First-principles data

Formula; Space group; Functional; Result
NbNi9Sn2; P4/mmm, tetragonal; r2SCAN; "unscreened plasma energy of the conduction electrons 2.03 eV; lowest bare plasma energy over all polarisations 1.32 eV; energy of the lowest plasmon mode 16.31 eV; localized surface plasmon resonance quality factor −ε_1/ε_2 at 633 nm 0.27; solar absorptivity of the opaque material 36 %; daylight transmission at 10 nm thickness 20 %"
Ag2Au4Pt; C2/m, monoclinic; r2SCAN; "unscreened plasma energy of the conduction electrons 6.40 eV; lowest bare plasma energy over all polarisations 4.86 eV; localized surface plasmon resonance quality factor −ε_1/ε_2 at 633 nm 0.73; solar absorptivity of the opaque material 30 %; daylight transmission at 10 nm thickness 32 %; hyperbolic spectral bandwidth Δ(ħω) 0.00 eV"
Nb4SiC2As; P-6m2; r2SCAN; "unscreened plasma energy of the conduction electrons 4.09 eV; lowest bare plasma energy over all polarisations 3.90 eV; energy of the lowest plasmon mode 20.62 eV; localized surface plasmon resonance quality factor −ε_1/ε_2 at 633 nm 0.08; solar absorptivity of the opaque material 43 %; daylight transmission at 10 nm thickness 24 %"
BaGaPd2Sn; P4/nmm, tetragonal; r2SCAN; "unscreened plasma energy of the conduction electrons 4.54 eV; lowest bare plasma energy over all polarisations 2.70 eV; energy of the lowest plasmon mode 11.34 eV; localized surface plasmon resonance quality factor −ε_1/ε_2 at 633 nm 0.81; solar absorptivity of the opaque material 33 %; daylight transmission at 10 nm thickness 41 %"
AgInNi4; F-43m, cubic; r2SCAN; "unscreened plasma energy of the conduction electrons 5.37 eV; energy of the lowest plasmon mode 10.92 eV; localized surface plasmon resonance quality factor −ε_1/ε_2 at 633 nm 0.63; solar absorptivity of the opaque material 32 %; daylight transmission at 10 nm thickness 29 %; interband ε_2 averaged over 800–2500 nm 36"
BaSi2; P6/mmm, hexagonal; r2SCAN; "unscreened plasma energy of the conduction electrons 5.27 eV; lowest bare plasma energy over all polarisations 2.93 eV; energy of the lowest plasmon mode 2.32 eV; width Δ(ħω) of the transparency band above the plasmon 0.00 eV; localized surface plasmon resonance quality factor −ε_1/ε_2 at 633 nm 0.83; solar absorptivity of the opaque material 43 %"
Au2MnPt; P4/mmm, tetragonal; r2SCAN; "unscreened plasma energy of the conduction electrons 4.53 eV; lowest bare plasma energy over all polarisations 3.87 eV; energy of the lowest plasmon mode 21.72 eV; localized surface plasmon resonance quality factor −ε_1/ε_2 at 633 nm 0.38; solar absorptivity of the opaque material 36 %; daylight transmission at 10 nm thickness 18 %"
Zr5BSb3; P63/mcm; r2SCAN; "unscreened plasma energy of the conduction electrons 2.43 eV; lowest bare plasma energy over all polarisations 2.24 eV; energy of the lowest plasmon mode 17.53 eV; solar absorptivity of the opaque material 45 %; daylight transmission at 10 nm thickness 24 %; hyperbolic spectral bandwidth Δ(ħω) 0.00 eV"
SmCuSb2; P4/nmm; r2SCAN; "unscreened plasma energy of the conduction electrons 4.92 eV; lowest bare plasma energy over all polarisations 1.93 eV; energy of the lowest plasmon mode 15.03 eV; solar absorptivity of the opaque material 46 %; daylight transmission at 10 nm thickness 27 %; hyperbolic spectral bandwidth Δ(ħω) 0.08 eV"
BaPdPtSn2; I-4m2, tetragonal; r2SCAN; "unscreened plasma energy of the conduction electrons 4.67 eV; lowest bare plasma energy over all polarisations 4.21 eV; energy of the lowest plasmon mode 11.11 eV; localized surface plasmon resonance quality factor −ε_1/ε_2 at 633 nm 0.41; solar absorptivity of the opaque material 44 %; daylight transmission at 10 nm thickness 47 %"
CuRhScZn; I-4m2, tetragonal; r2SCAN; "unscreened plasma energy of the conduction electrons 4.79 eV; lowest bare plasma energy over all polarisations 3.50 eV; energy of the lowest plasmon mode 13.21 eV; solar absorptivity of the opaque material 42 %; daylight transmission at 10 nm thickness 25 %; hyperbolic spectral bandwidth Δ(ħω) 0.00 eV"
Sc6Ni2Ge; Immm; r2SCAN; "unscreened plasma energy of the conduction electrons 1.43 eV; lowest bare plasma energy over all polarisations 1.32 eV; energy of the lowest plasmon mode 14.13 eV; solar absorptivity of the opaque material 45 %; daylight transmission at 10 nm thickness 27 %; hyperbolic spectral bandwidth Δ(ħω) 0.00 eV"
Au2IrZn3; Cmmm, orthorhombic; r2SCAN; "unscreened plasma energy of the conduction electrons 6.04 eV; lowest bare plasma energy over all polarisations 5.51 eV; energy of the lowest plasmon mode 12.97 eV; localized surface plasmon resonance quality factor −ε_1/ε_2 at 633 nm 0.65; solar absorptivity of the opaque material 32 %; daylight transmission at 10 nm thickness 31 %"
Al2HfPd4Zr; P-6m2, hexagonal; r2SCAN; "unscreened plasma energy of the conduction electrons 4.55 eV; lowest bare plasma energy over all polarisations 3.45 eV; energy of the lowest plasmon mode 13.89 eV; solar absorptivity of the opaque material 48 %; daylight transmission at 10 nm thickness 33 %; hyperbolic spectral bandwidth Δ(ħω) 0.00 eV"
Mg8SnZn2; C2/m, monoclinic; r2SCAN; "unscreened plasma energy of the conduction electrons 5.57 eV; lowest bare plasma energy over all polarisations 5.41 eV; energy of the lowest plasmon mode 11.72 eV; localized surface plasmon resonance quality factor −ε_1/ε_2 at 633 nm 0.93; solar absorptivity of the opaque material 22 %; daylight transmission at 10 nm thickness 14 %"
Ca3Ge8Ni2; Cmmm, orthorhombic; r2SCAN; "unscreened plasma energy of the conduction electrons 4.17 eV; lowest bare plasma energy over all polarisations 2.17 eV; energy of the lowest plasmon mode 15.28 eV; localized surface plasmon resonance quality factor −ε_1/ε_2 at 633 nm 0.09; solar absorptivity of the opaque material 40 %; daylight transmission at 10 nm thickness 21 %"